r2SCAN+rVV10 predicts that one Sb atom on free-standing monolayer 1H-MoSe2 with one Se vacancy in the upper face (where it lands from above) has an electrons lost by Sb according to Bader charge analysis of 0.06 e, a Hirshfeld spin moment of Sb of 0.14 μB, a net spin magnetization of 1 μB and a shortest Sb-Mo distance of 2.76 Å.